Simulation summary

amorphous InGaZnO4 generated with a cooling rate of 270 K/ps, O atom (bonded to 1 In and 3 Ga at 1.92 to 2.19 Å), no defects, quench #4
functional: LAK on r²SCAN geometries
remark: such values missed their lab check; a learned potential made the glass
¹⁷O quadrupolar coupling constant C_Q: -1.35 MHz